Simulation summary

compound  symmetry  system  functional  theoretical band gap [eV]
CrRh5(0 1 0) slab  Cmmm, #65  5.6 Å film  r2SCAN  0.00
CsKS  Pnma, #62  -  HSE06  3.46
Nb2MoWO10  P-4m2, #115  -  N12-SX  0.00
ordered Ta0.5Nb0.5S2  P2/m, #10  -  mBEEF  0.00
MnCdAl4O8  F-43m, #216  -  DD-r²SCANH  5.29
ordered Ge0.75Si0.25O2  P2/m, #10  -  r2SCAN  3.17
ordered Sn0.5Ge0.5Te(0 1 0) slab  Cm, #8  6.4 Å film  HSE06  0.61
Zr2MoB6  P6/mmm, #191  -  HSE06  0.00
Mg2Hg3SSe4  Cm  -  HSE06  0.77
Ti2Nb3Ru5(1 0 0) slab  C2/m, #12  12.9 Å film  HSE06  0.00
Cd2Hf2Pt3  Cm, #8  -  TASK  0.00
Ta2Nb2As7P  P1  -  HSE06  0.00
LaOH  R-3m, #166  -  HISS  4.62
Ta2TiVFe2  C2/m  -  r2SCAN  0.00
PdAuNiSn2(11-20) slab  P3m1, #156  8.7 Å film  PBEsol  0.00
MoNiSi  Pnma  -  MVS  0.00
Cs3RbBa4As2Sb2  I4mm, #107  -  PBEsol  0.81
BaAg2SnS2Se2(1 0 0) slab  C2, #5  12.3 Å film  PBEsol  0.57
LaZnAl  Pnma, #62  -  HSE06  0.00
Mg4In3Ga2  C2/m  (100) surface, 9.2 Å film  PBEsol  0.00
Sr5AgZn4  P4/mmm, #123  -  optPBE-vdW  0.00
GaAl4P4As(1 0 0) slab  Imm2, #44  5.8 Å film  N12-SX  0.90
ZrNiSi(0 0 1) slab  P4/nmm, #129  12.7 Å film  LDA  0.00
AuSn3Sb(0 1 0) slab  P21/c, #14  4.5 Å film  HSE06  0.00